Calculations on CoFe<sub>2</sub> (#63) with DFT (r2SCAN) yield an elastic stiffness C11 of 296 GPa, an elastic stiffness C12 of 138 GPa, an elastic stiffness C13 of 154 GPa, an elastic stiffness C22 of 336 GPa, an elastic stiffness C23 of 76.8 GPa and an elastic stiffness C33 of 377 GPa.
Calculations on C<sub>2</sub>H<sub>4</sub>LiO<sub>5</sub>P (#14) with r²SCAN+rVV10 yield an elastic stiffness C11 of 53.9 GPa, an elastic stiffness C12 of 15.7 GPa, an elastic stiffness C13 of 31.1 GPa, an elastic stiffness C22 of 52.0 GPa, an elastic stiffness C23 of 25.6 GPa and an elastic stiffness C33 of 55.6 GPa.